Computed values

* InBiSb2Se2Te4 (space group Pm, monoclinic): PBE average distance between Bi and its 6 nearest neighbours 3.055 Å, average distance between In and its 6 nearest neighbours 3.012 Å